Task: estimate the r2SCAN on r2SCAN+rVV10 geometries result for a surface O atom (bonded to Si, and to N of the adsorbate; 0.4 Å below the adsorbate-free surface's top heavy atom) beside reacted NH (turned into NH2 (with H from the slab, on O)) on amorphous SiO2 with 4.1 OH per nm² (coverage 0.69 per nm²) (remark: one small patch, and a learned potential made the glass; the surface is metastable, as it has a lower form; other products may be lower).
Answer: ground-state partial charge on O from Bader analysis -1.01 e and Bader charge of O with the core hole (hole charge included) -0.55 e

Q: What does DFT (r2SCAN) give for the O–Zr complex (O_i–Zr_Hf) in monoclinic hafnium oxide (charge state -2)?
A: The mean Bader charge on the 2 O atoms in the lower-valued of 2 groups at 3.0 Å from the defect centre is -1.33 e, the net Bader charge of one oxygen atom located 3.0 Å from the center of the defect, for the higher-valued of 2 kinds of site there is -1.28 e, the Q_Hf (Bader, single atom at r = 3.1 Å from the defect centre) is 2.65 e, the Q_O (Bader, single atom at r = 3.1 Å from the defect centre) is -1.36 e, the Q_O (Bader, single atom at r = 3.2 Å from the defect centre) is -1.34 e and the Q_O (Bader, single atom at r = 3.3 Å from the defect centre) is -1.34 e.

Q: What does r2SCAN on r2SCAN+rVV10 geometries give for a surface O atom (bonded to Al, and to W of the adsorbate; 0.5 Å above the adsorbate-free surface's top heavy atom) beside the adsorbed product of the step O-H* + WF6 → O-WF5* + HF on α-Al2O3 (0001) (hydroxylated, bridging OH: 15.3 nm⁻²) (θ = 0.73 nm⁻²) (remark: the product may have lower forms)?
A: The ground-state partial charge on O from Bader analysis is -1.11 e and the Bader charge of O with the core hole (hole charge included) is -0.70 e.